Formula & System & Theory & Remark & Result \\
\hline
decomposition of the NH adsorbate to H and N adatoms on molybdenum (111) & - & harmonic transition-state theory on optB88-vdW//rev-vdW-DF2 & the same calculation in rev-vdW-DF2 missed its lab check on barriers & lg(k_fwd/s⁻¹) at 200 °C 6.0; lg(k_fwd/s⁻¹) at 300 °C 7.3; lg(k_fwd/s⁻¹) at 400 °C 8.2; log10(k_rev/s⁻¹) at 300 °C, per site at unit coverages 2.8 \\
reaction Ru(acac)2(CO)2* → Ru(acac)2(CO)* + CO* on Ru(0001) precovered with 1.9 acac per nm² & 1.59 nm² cell, acac: acetylacetonate & harmonic transition-state theory on optB88-vdW//rev-vdW-DF2 & the same calculation in rev-vdW-DF2 missed its lab check on clean surfaces' barriers; the saddle has no imaginary mode on a rigid slab; may be too fast, as any rise to the separated fragments isn't counted & lg(k_fwd/s⁻¹) at 200 °C 6.8; lg(k_fwd/s⁻¹) at 300 °C 7.8; lg(k_fwd/s⁻¹) at 400 °C 8.5 \\